Relaxed structures from a DFT study of SiMe4 adsorbed on bare Pd(111)

They can include metastable forms and reference structures, such as a clean host or a free molecule. Learned potentials proposed many of the starting structures, and made any amorphous part.

A slab (C4H12Pd64Si), relaxed in r2SCAN+rVV10 with the first 32 atoms held:
81
Lattice="11.0037 0 0 -5.5019 9.5295 0 0 0 28" pbc="T T F"
Pd 0 1.589 5
Pd 2.751 1.589 5
Pd 5.503 1.589 5
Pd 8.254 1.589 5
Pd -1.375 3.971 5
Pd 1.375 3.971 5
Pd 4.127 3.971 5
Pd 6.878 3.971 5
Pd -2.751 6.354 5
Pd 0 6.354 5
Pd 2.751 6.354 5
Pd 5.503 6.354 5
Pd -4.127 8.736 5
Pd -1.375 8.736 5
Pd 1.375 8.736 5
Pd 4.127 8.736 5
Pd 1.375 0.794 7.246
Pd 4.127 0.794 7.246
Pd 6.878 0.794 7.246
Pd 9.629 0.794 7.246
Pd 0 3.177 7.246
Pd 2.751 3.177 7.246
Pd 5.503 3.177 7.246
Pd 8.254 3.177 7.246
Pd -1.375 5.559 7.246
Pd 1.375 5.559 7.246
Pd 4.127 5.559 7.246
Pd 6.878 5.559 7.246
Pd -2.751 7.942 7.246
Pd 0 7.942 7.246
Pd 2.751 7.942 7.246
Pd 5.503 7.942 7.246
Pd 0.002 0 9.481
Pd 5.504 -0.001 9.484
Pd -1.372 2.381 9.48
Pd 1.378 2.381 9.48
Pd 4.13 2.381 9.481
Pd 6.879 2.381 9.479
Pd -2.748 4.763 9.48
Pd 0.003 4.763 9.48
Pd 2.752 4.764 9.481
Pd 5.504 4.764 9.481
Pd -4.124 7.146 9.481
Pd -1.373 7.147 9.478
Pd 1.378 7.147 9.479
Pd 4.129 7.146 9.481
Pd -2.748 9.528 9.48
Pd 2.753 9.528 9.48
Pd 0.013 1.582 11.741
Pd 2.758 1.585 11.736
Pd 5.514 1.591 11.741
Pd 8.272 1.585 11.735
Pd -1.361 3.963 11.74
Pd 1.387 3.963 11.741
Pd 4.136 3.969 11.738
Pd 6.893 3.97 11.737
Pd -2.741 6.342 11.737
Pd 0.013 6.339 11.734
Pd 2.765 6.343 11.739
Pd 5.514 6.347 11.739
Pd -4.119 8.729 11.739
Pd -1.371 8.725 11.739
Pd 1.395 8.725 11.741
Pd 4.143 8.729 11.74
H 5.931 1.491 13.827
H 1.626 8.289 13.913
H -1.373 8.46 13.862
C 5.778 1.547 14.927
C 1.624 8.344 15.02
C -1.421 8.537 14.969
H 4.877 2.14 15.1
H -2.317 9.116 15.208
H 6.636 2.096 15.324
H -1.558 7.519 15.341
H 2.576 8.794 15.314
H 1.606 7.312 15.379
Si 0.148 9.336 15.607
C 0.113 9.389 17.478
H 4.764 0.443 17.838
H 6.524 0.316 17.877
H 0.03 8.385 17.9

A slab (C4H12Pd64Si), relaxed in r2SCAN+rVV10 with the first 32 atoms held:
81
Lattice="11.0037 0 0 -5.5019 9.5295 0 0 0 28" pbc="T T F"
Pd 0 1.589 5
Pd 2.751 1.589 5
Pd 5.503 1.589 5
Pd 8.254 1.589 5
Pd -1.375 3.971 5
Pd 1.375 3.971 5
Pd 4.127 3.971 5
Pd 6.878 3.971 5
Pd -2.751 6.354 5
Pd 0 6.354 5
Pd 2.751 6.354 5
Pd 5.503 6.354 5
Pd -4.127 8.736 5
Pd -1.375 8.736 5
Pd 1.375 8.736 5
Pd 4.127 8.736 5
Pd 1.375 0.794 7.246
Pd 4.127 0.794 7.246
Pd 6.878 0.794 7.246
Pd 9.629 0.794 7.246
Pd 0 3.177 7.246
Pd 2.751 3.177 7.246
Pd 5.503 3.177 7.246
Pd 8.254 3.177 7.246
Pd -1.375 5.559 7.246
Pd 1.375 5.559 7.246
Pd 4.127 5.559 7.246
Pd 6.878 5.559 7.246
Pd -2.751 7.942 7.246
Pd 0 7.942 7.246
Pd 2.751 7.942 7.246
Pd 5.503 7.942 7.246
Pd 0.003 -0.001 9.481
Pd -1.371 2.38 9.479
Pd 1.378 2.381 9.48
Pd 4.129 2.381 9.48
Pd 6.881 2.381 9.479
Pd -2.748 4.763 9.479
Pd 0.004 4.765 9.478
Pd 2.753 4.764 9.48
Pd 5.504 4.764 9.481
Pd -4.124 7.147 9.48
Pd -1.372 7.146 9.48
Pd 1.377 7.148 9.485
Pd 4.129 7.146 9.481
Pd -2.748 9.528 9.479
Pd 0.004 9.527 9.482
Pd 2.752 9.526 9.481
Pd 0.014 1.581 11.741
Pd 2.762 1.585 11.74
Pd 5.513 1.59 11.734
Pd 8.27 1.588 11.736
Pd -1.365 3.959 11.736
Pd 1.391 3.96 11.738
Pd 4.14 3.965 11.74
Pd 6.889 3.964 11.738
Pd -2.746 6.343 11.733
Pd 0.011 6.337 11.74
Pd 2.77 6.341 11.738
Pd 5.514 6.345 11.741
Pd -4.117 8.729 11.741
Pd -1.372 8.733 11.739
Pd 1.397 8.733 11.747
Pd 4.146 8.728 11.739
H -0.526 6.162 13.825
H 0.962 9.046 13.777
H -1.916 8.79 13.991
H 2.134 8.187 14.816
C 1.221 8.788 14.828
C -0.298 6.137 14.911
H 0.649 5.606 15.033
C -1.811 8.78 15.093
H 6.942 0.209 15.322
H 3.687 0.294 15.419
H -1.091 5.538 15.368
H -2.708 8.296 15.488
Si -0.241 7.886 15.58
C -0.065 7.842 17.443
H 0.853 7.33 17.741
H -0.904 7.317 17.906
H -0.033 8.851 17.86

A slab (C4H12Pd64Si), relaxed in r2SCAN+rVV10 with the first 32 atoms held:
81
Lattice="11.0037 0 0 -5.5019 9.5295 0 0 0 28" pbc="T T F"
Pd 0 1.589 5
Pd 2.751 1.589 5
Pd 5.503 1.589 5
Pd 8.254 1.589 5
Pd -1.375 3.971 5
Pd 1.375 3.971 5
Pd 4.127 3.971 5
Pd 6.878 3.971 5
Pd -2.751 6.354 5
Pd 0 6.354 5
Pd 2.751 6.354 5
Pd 5.503 6.354 5
Pd -4.127 8.736 5
Pd -1.375 8.736 5
Pd 1.375 8.736 5
Pd 4.127 8.736 5
Pd 1.375 0.794 7.246
Pd 4.127 0.794 7.246
Pd 6.878 0.794 7.246
Pd 9.629 0.794 7.246
Pd 0 3.177 7.246
Pd 2.751 3.177 7.246
Pd 5.503 3.177 7.246
Pd 8.254 3.177 7.246
Pd -1.375 5.559 7.246
Pd 1.375 5.559 7.246
Pd 4.127 5.559 7.246
Pd 6.878 5.559 7.246
Pd -2.751 7.942 7.246
Pd 0 7.942 7.246
Pd 2.751 7.942 7.246
Pd 5.503 7.942 7.246
Pd -1.373 2.381 9.48
Pd 1.377 2.381 9.481
Pd 4.128 2.382 9.481
Pd 6.881 2.381 9.479
Pd -2.748 4.765 9.479
Pd 0.002 4.765 9.48
Pd 2.753 4.764 9.481
Pd 5.504 4.764 9.481
Pd -4.123 7.145 9.481
Pd -1.374 7.146 9.485
Pd 1.377 7.146 9.48
Pd 4.128 7.147 9.48
Pd -5.5 9.528 9.48
Pd -2.747 9.528 9.482
Pd 0.001 9.527 9.479
Pd 2.754 9.528 9.48
Pd 0.011 1.581 11.741
Pd 2.76 1.587 11.738
Pd 5.516 1.587 11.736
Pd 8.266 1.581 11.739
Pd -1.363 3.956 11.734
Pd 1.389 3.961 11.74
Pd 4.138 3.964 11.739
Pd 6.886 3.959 11.736
Pd -2.748 6.342 11.741
Pd 0.02 6.341 11.742
Pd 2.766 6.346 11.74
Pd 5.508 6.347 11.738
Pd -4.121 8.732 11.736
Pd -1.364 8.738 11.742
Pd 1.394 8.732 11.734
Pd 4.138 8.729 11.741
H -2.55 5.941 13.822
H -0.893 8.71 13.815
H 0.387 6.067 13.977
C -2.716 6.139 14.903
C -1.155 8.769 14.893
H -3.638 6.718 14.993
H -2.107 9.298 14.974
C 0.326 6.113 15.082
H 0.336 5.079 15.438
H -2.876 5.161 15.364
H 1.239 6.604 15.427
H -0.378 9.383 15.355
Si -1.222 7.032 15.596
C -1.346 7.113 17.462
H -2.246 7.649 17.773
H -1.388 6.112 17.898
H -0.485 7.629 17.893

A slab (C4H12Pd64Si), relaxed in r2SCAN+rVV10 with the first 32 atoms held:
81
Lattice="11.0037 0 0 -5.5019 9.5295 0 0 0 28" pbc="T T F"
Pd 0 1.589 5
Pd 2.751 1.589 5
Pd 5.503 1.589 5
Pd 8.254 1.589 5
Pd -1.375 3.971 5
Pd 1.375 3.971 5
Pd 4.127 3.971 5
Pd 6.878 3.971 5
Pd -2.751 6.354 5
Pd 0 6.354 5
Pd 2.751 6.354 5
Pd 5.503 6.354 5
Pd -4.127 8.736 5
Pd -1.375 8.736 5
Pd 1.375 8.736 5
Pd 4.127 8.736 5
Pd 1.375 0.794 7.246
Pd 4.127 0.794 7.246
Pd 6.878 0.794 7.246
Pd 9.629 0.794 7.246
Pd 0 3.177 7.246
Pd 2.751 3.177 7.246
Pd 5.503 3.177 7.246
Pd 8.254 3.177 7.246
Pd -1.375 5.559 7.246
Pd 1.375 5.559 7.246
Pd 4.127 5.559 7.246
Pd 6.878 5.559 7.246
Pd -2.751 7.942 7.246
Pd 0 7.942 7.246
Pd 2.751 7.942 7.246
Pd 5.503 7.942 7.246
Pd 2.753 -0.001 9.482
Pd 8.256 0.001 9.486
Pd 1.378 2.383 9.481
Pd 4.13 2.381 9.482
Pd 6.882 2.38 9.481
Pd 9.63 2.378 9.475
Pd -2.75 4.766 9.475
Pd 0.006 4.764 9.475
Pd 2.751 4.763 9.485
Pd 5.501 4.764 9.479
Pd -4.122 7.144 9.485
Pd -1.375 7.145 9.482
Pd 1.38 7.148 9.479
Pd 4.129 7.146 9.48
Pd -5.498 9.525 9.479
Pd 0.002 9.527 9.482
Pd 0.016 1.574 11.73
Pd 2.765 1.579 11.739
Pd 5.512 1.58 11.738
Pd -1.363 3.964 11.713
Pd 1.39 3.963 11.75
Pd 4.139 3.963 11.741
Pd 6.881 3.964 11.73
Pd 2.765 6.348 11.741
Pd 5.511 6.346 11.741
Pd 0.016 6.351 11.731
Pd -4.114 8.728 11.741
Pd -1.362 8.731 11.739
Pd 1.387 8.726 11.74
Pd 4.141 8.725 11.741
Pd 8.264 1.578 11.751
Pd -2.74 6.348 11.75
H 8.782 2.38 13.802
H 0.346 3.971 13.828
H -2.31 5.409 13.821
C 8.75 2.363 14.911
C 0.356 3.949 14.935
C -2.323 5.417 14.929
H 9.248 1.445 15.231
H 7.698 2.306 15.201
H 0.926 3.066 15.234
H 7.632 5.432 15.237
H -1.855 6.352 15.249
H 0.896 4.839 15.268
Si -1.411 3.906 15.563
C -1.423 3.893 17.435
H -0.894 3.021 17.826
H 8.56 3.865 17.822
H -0.938 4.785 17.838

A slab (C4H12Pd64Si), relaxed in rev-vdW-DF2 with the first 32 atoms held:
81
Lattice="11.0752 0 0 -5.5376 9.5914 0 0 0 28.182" pbc="T T F"
Pd 0 1.599 5.033
Pd 2.769 1.599 5.033
Pd 5.539 1.599 5.033
Pd 8.308 1.599 5.033
Pd -1.384 3.997 5.033
Pd 1.384 3.997 5.033
Pd 4.154 3.997 5.033
Pd 6.923 3.997 5.033
Pd -2.769 6.395 5.033
Pd 0 6.395 5.033
Pd 2.769 6.395 5.033
Pd 5.539 6.395 5.033
Pd -4.154 8.793 5.033
Pd -1.384 8.793 5.033
Pd 1.384 8.793 5.033
Pd 4.154 8.793 5.033
Pd 1.384 0.799 7.293
Pd 4.154 0.799 7.293
Pd 6.923 0.799 7.293
Pd 9.692 0.799 7.293
Pd 0 3.198 7.293
Pd 2.769 3.198 7.293
Pd 5.539 3.198 7.293
Pd 8.308 3.198 7.293
Pd -1.384 5.595 7.293
Pd 1.384 5.595 7.293
Pd 4.154 5.595 7.293
Pd 6.923 5.595 7.293
Pd -2.769 7.994 7.293
Pd 0 7.994 7.293
Pd 2.769 7.994 7.293
Pd 5.539 7.994 7.293
Pd 2.768 0.001 9.54
Pd 5.534 0.001 9.54
Pd 8.304 0.001 9.54
Pd 11.073 0.002 9.54
Pd 1.381 2.399 9.54
Pd 4.151 2.4 9.54
Pd 6.921 2.399 9.54
Pd 9.689 2.399 9.54
Pd -2.771 4.799 9.539
Pd -0.003 4.799 9.54
Pd 2.766 4.798 9.54
Pd 5.535 4.797 9.54
Pd -4.154 7.195 9.54
Pd -1.387 7.195 9.544
Pd 1.381 7.195 9.54
Pd 4.151 7.196 9.54
Pd 0.002 1.597 11.812
Pd 2.77 1.601 11.808
Pd 5.542 1.601 11.808
Pd 8.31 1.596 11.811
Pd -1.382 3.989 11.805
Pd 1.389 3.992 11.809
Pd 4.155 3.995 11.81
Pd 6.922 3.991 11.808
Pd -2.773 6.389 11.815
Pd 0.008 6.39 11.815
Pd 2.775 6.393 11.809
Pd 5.536 6.393 11.808
Pd -4.155 8.793 11.806
Pd -1.382 8.799 11.815
Pd 1.392 8.794 11.806
Pd 4.156 8.791 11.812
H -2.888 6.275 14.025
H 0.162 6.283 14.031
H -1.37 8.917 14.026
C -2.898 6.27 15.142
C 0.167 6.279 15.148
C -1.374 8.928 15.144
H -2.937 5.215 15.454
H 0.211 5.224 15.461
H -3.834 6.76 15.453
H 1.099 6.774 15.462
H -2.27 9.488 15.452
H -0.484 9.495 15.458
Si -1.369 7.159 15.785
C -1.373 7.16 17.667
H -1.371 6.133 18.064
H -2.264 7.671 18.062
H -0.486 7.675 18.065

A slab (C4H12Pd64Si), relaxed in vdW-DF2 with the first 32 atoms held:
81
Lattice="11.5682 0 0 -5.7841 10.0183 0 0 0 29.4364" pbc="T T F"
Pd 0 1.671 5.257
Pd 2.892 1.671 5.257
Pd 5.785 1.671 5.257
Pd 8.677 1.671 5.257
Pd -1.446 4.175 5.257
Pd 1.445 4.175 5.257
Pd 4.339 4.175 5.257
Pd 7.231 4.175 5.257
Pd -2.892 6.68 5.257
Pd 0 6.68 5.257
Pd 2.892 6.68 5.257
Pd 5.785 6.68 5.257
Pd -4.339 9.184 5.257
Pd -1.446 9.184 5.257
Pd 1.445 9.184 5.257
Pd 4.339 9.184 5.257
Pd 1.445 0.835 7.618
Pd 4.339 0.835 7.618
Pd 7.231 0.835 7.618
Pd 10.123 0.835 7.618
Pd 0 3.34 7.618
Pd 2.892 3.34 7.618
Pd 5.785 3.34 7.618
Pd 8.677 3.34 7.618
Pd -1.446 5.844 7.618
Pd 1.445 5.844 7.618
Pd 4.339 5.844 7.618
Pd 7.231 5.844 7.618
Pd -2.892 8.349 7.618
Pd 0 8.349 7.618
Pd 2.892 8.349 7.618
Pd 5.785 8.349 7.618
Pd 2.89 0.003 9.96
Pd 5.782 0.002 9.961
Pd 8.674 0.002 9.962
Pd 11.564 0.003 9.962
Pd -1.448 2.507 9.963
Pd 1.442 2.507 9.962
Pd 4.336 2.507 9.962
Pd 7.229 2.506 9.962
Pd -2.894 5.012 9.962
Pd -0.002 5.013 9.963
Pd 2.889 5.012 9.963
Pd 5.782 5.011 9.963
Pd -4.34 7.516 9.96
Pd -1.448 7.516 9.965
Pd 1.442 7.515 9.963
Pd 4.335 7.517 9.962
Pd 0.003 1.669 12.335
Pd 2.894 1.674 12.329
Pd 5.791 1.673 12.33
Pd 8.682 1.668 12.333
Pd -1.442 4.169 12.33
Pd 1.451 4.171 12.333
Pd 4.342 4.173 12.333
Pd 7.233 4.169 12.331
Pd -2.897 6.675 12.329
Pd 0.008 6.677 12.334
Pd 2.899 6.678 12.332
Pd 5.783 6.677 12.329
Pd -4.341 9.186 12.325
Pd -1.444 9.193 12.327
Pd 1.454 9.185 12.328
Pd 4.341 9.183 12.335
H -3.112 6.724 14.778
H 0.004 6.74 14.782
H -1.578 9.424 14.777
C -3.099 6.723 15.88
C -0.006 6.748 15.884
C -1.574 9.414 15.879
H -3.123 5.677 16.202
H 0.038 5.705 16.213
H -4.025 7.201 16.213
H 0.912 7.246 16.211
H -2.461 9.962 16.21
H -0.69 9.973 16.203
Si -1.561 7.629 16.521
C -1.565 7.632 18.417
H -1.558 6.613 18.815
H -2.453 8.136 18.81
H -0.687 8.15 18.814
